formula	system	theory	remark	QCC C_Q for Zn-67 [MHz]
amorphous InGaZnO4	Zn atom (bonded to 4 O; 3.45 Å from the defect) at an O vacancy (charge +2; the missing O was bonded to 1 In, 1 Ga and 1 Zn; nearest metals Ga at 2.1 Å, Zn at 2.1 Å, In at 2.5 Å, Ga at 3.0 Å and Zn at 3.4 Å)	HSE06 on r²SCAN geometries	such values missed their lab check; a learned potential made the glass	-20.0